Computed values

r2SCAN+rVV10 gives the CoSn8(10-10) surface in #189 (film thickness 6.9 Å) (remark: doubtful: it includes the strain energy of another functional's geometry) a γ_surf of 0.4 J/m².